* rhombohedral Sc4GeTe3 [#160], spin-orbit: if heavy: Ziman's formula (on r2SCAN's electron-phonon coupling, with PBEsol's spin-orbit correction) d ln ρ_e-ph/dT at T = 300 K (r2SCAN, SOC-corrected where applicable) 0.361 % per K
* rhombohedral Sc3AsTe2 [#166], spin-orbit: if heavy: Ziman's formula (on r2SCAN's electron-phonon coupling, with PBEsol's spin-orbit correction) d ln ρ_e-ph/dT at T = 300 K (r2SCAN, SOC-corrected where applicable) 0.365 % per K
* tetragonal HfTa2N [#129]: Ziman's formula (on r2SCAN's electron-phonon coupling, with PBEsol's spin-orbit correction) d ln ρ_e-ph/dT at T = 300 K (r2SCAN, SOC-corrected where applicable) 0.366 % per K
* orthorhombic ZrIrSi [#62]: Ziman's formula (on r2SCAN's electron-phonon coupling, with PBEsol's spin-orbit correction) d ln ρ_e-ph/dT at T = 300 K (r2SCAN, SOC-corrected where applicable) 0.368 % per K
* orthorhombic YAuIn2 [#63], spin-orbit: if heavy: Ziman's formula (on r2SCAN's electron-phonon coupling, with PBEsol's spin-orbit correction) d ln ρ_e-ph/dT at T = 300 K (r2SCAN, SOC-corrected where applicable) 0.343 % per K
* cubic SrIrP [#198]: Ziman's formula (on r2SCAN's electron-phonon coupling, with PBEsol's spin-orbit correction) d ln ρ_e-ph/dT at T = 300 K (r2SCAN, SOC-corrected where applicable) 0.381 % per K
* trigonal PdTeSe [#156]: Ziman's formula (on r2SCAN's electron-phonon coupling, with PBEsol's spin-orbit correction) d ln ρ_e-ph/dT at T = 300 K (r2SCAN, SOC-corrected where applicable) 0.349 % per K
* tetragonal Hf4PdAg [#123]: Ziman's formula (on r2SCAN's electron-phonon coupling, with PBEsol's spin-orbit correction) d ln ρ_e-ph/dT at T = 300 K (r2SCAN, SOC-corrected where applicable) 0.345 % per K
* hexagonal Sc2SbTe [#194]: Ziman's formula (on r2SCAN's electron-phonon coupling, with PBEsol's spin-orbit correction) d ln ρ_e-ph/dT at T = 300 K (r2SCAN, SOC-corrected where applicable) 0.367 % per K
* monoclinic AgSbTe [#12]: Ziman's formula (on r2SCAN's electron-phonon coupling, with PBEsol's spin-orbit correction) d ln ρ_e-ph/dT at T = 300 K (r2SCAN, SOC-corrected where applicable) 0.340 % per K
* monoclinic Pt3Ag4 [#12]: Ziman's formula (on r2SCAN's electron-phonon coupling, with PBEsol's spin-orbit correction) d ln ρ_e-ph/dT at T = 300 K (r2SCAN, SOC-corrected where applicable) 0.347 % per K
* tetragonal Ta5Si3: Ziman's formula (on r2SCAN's electron-phonon coupling, with PBEsol's spin-orbit correction) d ln ρ_e-ph/dT at T = 300 K (r2SCAN, SOC-corrected where applicable) 0.373 % per K
* tetragonal TaMo8 [#139], spin-orbit: if heavy: Ziman's formula (on r2SCAN's electron-phonon coupling, with PBEsol's spin-orbit correction) d ln ρ_e-ph/dT at T = 300 K (r2SCAN, SOC-corrected where applicable) 0.380 % per K
* trigonal CaLaPt2P2 [#164]: Ziman's formula (on r2SCAN's electron-phonon coupling, with PBEsol's spin-orbit correction) d ln ρ_e-ph/dT at T = 300 K (r2SCAN, SOC-corrected where applicable) 0.373 % per K
* C15 TaV2 [Fd-3m]: Ziman's formula (on r2SCAN's electron-phonon coupling, with PBEsol's spin-orbit correction) d ln ρ_e-ph/dT at T = 300 K (r2SCAN, SOC-corrected where applicable) 0.379 % per K
* B19 AuCd [#51]: Ziman's formula (on r2SCAN's electron-phonon coupling, with PBEsol's spin-orbit correction) d ln ρ_e-ph/dT at T = 300 K (r2SCAN, SOC-corrected where applicable) 0.337 % per K
* tetragonal YHfGa6 [#123]: Ziman's formula (on r2SCAN's electron-phonon coupling, with PBEsol's spin-orbit correction) d ln ρ_e-ph/dT at T = 300 K (r2SCAN, SOC-corrected where applicable) 0.351 % per K
* tetragonal PbLa4Te3 [#139]: Ziman's formula (on r2SCAN's electron-phonon coupling, with PBEsol's spin-orbit correction) d ln ρ_e-ph/dT at T = 300 K (r2SCAN, SOC-corrected where applicable) 0.345 % per K
* Y3Sb2Te [I4/mmm]: Ziman's formula (on r2SCAN's electron-phonon coupling, with PBEsol's spin-orbit correction) d ln ρ_e-ph/dT at T = 300 K (r2SCAN, SOC-corrected where applicable) 0.353 % per K
* cubic Ti2ReTc [#225]: Ziman's formula (on r2SCAN's electron-phonon coupling, with PBEsol's spin-orbit correction) d ln ρ_e-ph/dT at T = 300 K (r2SCAN, SOC-corrected where applicable) 0.380 % per K
* rhombohedral Sc2GeTe [#166]: Ziman's formula (on r2SCAN's electron-phonon coupling, with PBEsol's spin-orbit correction) d ln ρ_e-ph/dT at T = 300 K (r2SCAN, SOC-corrected where applicable) 0.377 % per K
* rhombohedral W6Mo [#148]: Ziman's formula (on r2SCAN's electron-phonon coupling, with PBEsol's spin-orbit correction) d ln ρ_e-ph/dT at T = 300 K (r2SCAN, SOC-corrected where applicable) 0.372 % per K
* monoclinic ScHf3Si4 [#6]: Ziman's formula (on r2SCAN's electron-phonon coupling, with PBEsol's spin-orbit correction) d ln ρ_e-ph/dT at T = 300 K (r2SCAN, SOC-corrected where applicable) 0.395 % per K
* orthorhombic ScMg3Au2 [#26]: Ziman's formula (on r2SCAN's electron-phonon coupling, with PBEsol's spin-orbit correction) d ln ρ_e-ph/dT at T = 300 K (r2SCAN, SOC-corrected where applicable) 0.353 % per K